Computed values

[PBEsol on HSE06 geometries] BN (F-43m), C on B's site next to C on N's site, charge +1, spin 1/2, about Cs symmetry, nucleus: B with 3 N at 1.55 to 1.59 Å and 1 C at 1.60 Å, 1.6 Å from the atom with the most spin, mean of 2 alike: isotropic ¹¹B hyperfine coupling a = -3.35 MHz, axial ¹¹B hyperfine coupling b (A∥ = a + 2b) = 1.75 MHz, quadrupole coupling eQVzz/h of ¹¹B = -1.07 MHz, net spin on the atom (in its Voronoi cell) = 0.011 electrons
[PBEsol on HSE06 geometries] alpha-quartz SiO2 (P3221), B on Si's site next to interstitial Li, charge +1, spin 1/2, about C1 symmetry, nucleus: B with 3 O at 1.35 to 1.41 Å, part of the defect, 2.49 Å from the atom with the most spin: isotropic ¹¹B hyperfine coupling a = -1.13 MHz, axial ¹¹B hyperfine coupling b (A∥ = a + 2b) = 0.85 MHz, quadrupole coupling eQVzz/h of ¹¹B = 3.22 MHz, net spin on the atom (in its Voronoi cell) = -0.003 electrons